Computed values

r2SCAN gives wurtzite Al0.75Sc0.25N alloyed with La at 8.33% of the cation sites ((0001) film, +1% biaxial strain, one Al32Sc12La4N48 SQS, single-domain) (remark: not checked against measurements) a piezoelectric coefficient e33 of 2.42 C m⁻², a piezoelectric coefficient e31 of -0.59 C m⁻², a piezoelectric coefficient e15 of -0.35 C m⁻² and an effective e31 of a clamped film of -1.87 C m⁻².

r²SCAN+rVV10 predicts that wurtzite-structure GaN containing 16.7 at.% magnesium and 8.33 at.% niobium relative to total cations (fully relaxed, single Ga36Mg8Nb4N48 SQS, single domain) (remark: not checked against measurements) has a piezoelectric coefficient e33 of 1.08 C m⁻², a piezoelectric coefficient e31 of -0.40 C m⁻², a piezoelectric coefficient e15 of -0.27 C m⁻² and an effective e31 of a clamped film of -0.76 C m⁻².

r2SCAN gives polar orthorhombic (Pca21) Hf0.5Zr0.5O2 with Ga on 6.25% of the cation sites and F on 3.12% of the anion sites (fully relaxed (zero stress), one Hf15Zr15Ga2O62F2 SQS realization, single ferroelectric domain, Voigt axes 1 ∥ long lattice vector and 3 ∥ P counted from fluorite) (remark: not checked against measurements) a piezoelectric coefficient e33 of -1.47 C m⁻², a piezoelectric coefficient e31 of -2.38 C m⁻², a piezoelectric coefficient e32 of -1.69 C m⁻², a piezoelectric coefficient e15 of -0.51 C m⁻² and a piezoelectric coefficient e24 of 0.73 C m⁻².

LDA predicts that wurtzite GaN alloyed with B at 16.7% of the cation sites ((0001) film, 0% biaxial strain, one Ga40B8N48 SQS, single-domain) (remark: not checked against measurements; functionals disagree widely) has a piezoelectric coefficient e33 of -1.17 C m⁻².

LDA gives polar o-Hf0.5Zr0.5O2 with 6.25% of the cations replaced by Si (one Hf15Zr15Si2O64 quasi-random supercell as a single-domain (111) film, equibiaxial strain of -1%, Voigt axes set with 1 on the long axis and 3 on the polarization vector counted from the fluorite structure) (remark: not checked against measurements) a piezoelectric coefficient e33 of -2.14 C m⁻², a piezoelectric coefficient e31 of -1.67 C m⁻², a piezoelectric coefficient e32 of -1.80 C m⁻², a piezoelectric coefficient e15 of -0.32 C m⁻² and a piezoelectric coefficient e24 of 1.15 C m⁻².

PBEsol predicts that wurtzite GaN alloyed with In at 33.3% of the cation sites (fully relaxed, single Ga32In16N48 SQS, single domain) (remark: not checked against measurements) has a piezoelectric coefficient e33 of 0.92 C m⁻², a piezoelectric coefficient e31 of -0.49 C m⁻², a piezoelectric coefficient e15 of -0.34 C m⁻² and an effective e31 of a clamped film of -0.77 C m⁻².

r2SCAN predicts that polar orthorhombic (Pca21) Hf0.5Zr0.5O2 with Ga on 6.25% of the cation sites and compensating vacancies on 1.56% of the O sites ((111) film at +1% biaxial strain, one quasi-random Hf15Zr15Ga2O63 cell, single domain, axis 1 the long one and 3 along the polarization as counted from fluorite) (remark: not checked against measurements) has a piezoelectric coefficient e33 of -1.18 C m⁻², a piezoelectric coefficient e31 of -2.34 C m⁻², a piezoelectric coefficient e32 of -1.67 C m⁻², a piezoelectric coefficient e15 of -0.40 C m⁻² and a piezoelectric coefficient e24 of 0.82 C m⁻².

HSE06 predicts that wurtzite Al0.67Sc0.33N with Mg on 8.33% of the cation sites and O on 8.33% of the anion sites (fully relaxed, single Al28Sc16Mg4N44O4 SQS, single domain) (remark: not checked against measurements) has a piezoelectric coefficient e33 of 2.93 C m⁻², a piezoelectric coefficient e31 of -0.82 C m⁻², a piezoelectric coefficient e15 of -0.22 C m⁻² and an effective e31 of a clamped film of -2.98 C m⁻².

r²SCAN+rVV10 predicts that polar orthorhombic (Pca21) Hf0.5Zr0.5O2 with Y on 6.25% of the cation sites, compensating vacancies on 1.56% of the O sites and uncompensated vacancies on 3.12% of the O sites (stress-free, one quasi-random Hf15Zr15Y2O61 cell, single domain, axis 1 the long one and 3 along the polarization as counted from fluorite) (remark: not checked against measurements) has a piezoelectric coefficient e33 of -1.70 C m⁻², a piezoelectric coefficient e31 of -1.13 C m⁻², a piezoelectric coefficient e32 of -1.51 C m⁻², a piezoelectric coefficient e15 of -0.17 C m⁻² and a piezoelectric coefficient e24 of 0.62 C m⁻².

PBEsol gives polar Pca2₁ Hf0.5Zr0.5O2 containing Pb on 3.12% of cation sites together with compensating O-site vacancies on 1.56% of O sites (fully relaxed (zero stress), one Zr16Hf15PbO63 SQS realization, single ferroelectric domain, Voigt axes 1 ∥ long lattice vector and 3 ∥ P counted from fluorite) (remark: not checked against measurements) a piezoelectric coefficient e33 of -1.37 C m⁻², a piezoelectric coefficient e31 of -1.54 C m⁻², a piezoelectric coefficient e32 of -1.67 C m⁻², a piezoelectric coefficient e15 of -0.24 C m⁻² and a piezoelectric coefficient e24 of 0.70 C m⁻².

r2SCAN predicts that polar o-HfO2 with 12.5% of the cations replaced by Ti (one Hf28Ti4O64 quasi-random supercell as a single-domain (001) film, equibiaxial strain of 0%, Voigt axes set with 1 on the long axis and 3 on the polarization vector counted from the fluorite structure) (remark: not checked against measurements) has a piezoelectric coefficient e33 of -2.12 C m⁻², a piezoelectric coefficient e31 of -4.03 C m⁻², a piezoelectric coefficient e32 of -2.50 C m⁻², a piezoelectric coefficient e15 of -0.61 C m⁻² and a piezoelectric coefficient e24 of 0.56 C m⁻².

HSE06 predicts that Pca21 La:ZrO2 (6.25% La on the cation sublattice, 1.56% compensating V_O on the O sublattice, dopants filling adjacent (001) cation planes in sequence) (unstressed Zr30La2O63 supercell, single-domain, long axis labelled 1, positive 3 along the polarization relative to the fluorite parent phase) (remark: not checked against measurements) has a piezoelectric coefficient e33 of -1.48 C m⁻², a piezoelectric coefficient e31 of -1.94 C m⁻², a piezoelectric coefficient e32 of -2.07 C m⁻², a piezoelectric coefficient e15 of -0.25 C m⁻² and a piezoelectric coefficient e24 of 0.71 C m⁻².

PBEsol predicts that polar orthorhombic (Pca21) ZrO2 with Sc on 3.12% of the cation sites and Cl on 1.56% of the anion sites (fully relaxed (zero stress), one Zr31ScO63Cl SQS realization, single ferroelectric domain, Voigt axes 1 ∥ long lattice vector and 3 ∥ P counted from fluorite) (remark: not checked against measurements) has a piezoelectric coefficient e33 of -1.64 C m⁻², a piezoelectric coefficient e31 of -1.67 C m⁻², a piezoelectric coefficient e32 of -1.86 C m⁻², a piezoelectric coefficient e15 of -0.30 C m⁻² and a piezoelectric coefficient e24 of 0.75 C m⁻².

r²SCAN+rVV10 predicts that polar orthorhombic (space group No. 29) HfO2 with Si on 6.25% of cation sites, the dopants arranged to fill adjacent cation planes normal to c in turn (unstressed Hf30Si2O64 supercell, single-domain, long axis labelled 1, positive 3 along the polarization relative to the fluorite parent phase) (remark: not checked against measurements) has a piezoelectric coefficient e33 of -1.36 C m⁻², a piezoelectric coefficient e31 of -2.01 C m⁻², a piezoelectric coefficient e32 of -1.30 C m⁻², a piezoelectric coefficient e15 of -0.33 C m⁻² and a piezoelectric coefficient e24 of 0.55 C m⁻².

r2SCAN predicts that polar orthorhombic (Pca21) ZrO2 with Sr on 3.12% of the cation sites and compensating vacancies on 1.56% of the O sites ((001) film at -1% biaxial strain, one quasi-random Zr31SrO63 cell, single domain, axis 1 the long one and 3 along the polarization as counted from fluorite) (remark: not checked against measurements) has a piezoelectric coefficient e33 of -1.09 C m⁻², a piezoelectric coefficient e31 of -1.23 C m⁻², a piezoelectric coefficient e32 of -1.92 C m⁻², a piezoelectric coefficient e15 of -0.18 C m⁻² and a piezoelectric coefficient e24 of 0.71 C m⁻².

r²SCAN+rVV10 predicts that wurtzite GaN with B on 4.17% of the cation sites ((0001) film at -1% biaxial strain, one quasi-random Ga46B2N48 cell, single domain) (remark: not checked against measurements) has a piezoelectric coefficient e33 of 0.62 C m⁻², a piezoelectric coefficient e31 of -0.52 C m⁻², a piezoelectric coefficient e15 of -0.34 C m⁻² and an effective e31 of a clamped film of -0.67 C m⁻².